First-principles data

C2Ge5Sn3 (Imm2), (1 0 0) slab, 7.7 Å film by rev-vdW-DF2 -> surface formation energy 0.7 J/m2